crystal	space group	case	method	result
Hf₃Os₂Au₂ intermetallic	R3, rhombohedral	-	r2SCAN	mean atomic volume 17.8 Å^3/atom
LuMnP (lutetium manganese phosphide)	Pnma, orthorhombic	-	r2SCAN	compression modulus 112 GPa
InAl₂Sb₃ (indium aluminum antimonide)	Cc, monoclinic	(13-3) facet	r²SCAN+rVV10	surface energy 0.69 J m⁻²
In₁₅MoO₂₄ (indium molybdenum oxide)	C2, monoclinic	-	r2SCAN	mean atomic volume 13.1 Å^3/atom
Ni₆RuZn intermetallic	Fm-3m, cubic	(331) facet	r2SCAN	surface energy 2.35 J m⁻²
WSi₂O₆	Pbcn, orthorhombic	-	r²SCAN+U	rigidity modulus 60 GPa; Young's modulus (Y) 156 GPa
Ba₂PaSb₃ (barium protactinium antimonide)	C2/m, monoclinic	-	r2SCAN	r2SCAN electronic dielectric constant 12.78
Si3CO4	Cmcm	(100) surface	r2SCAN	surface energy 1.24 J m⁻²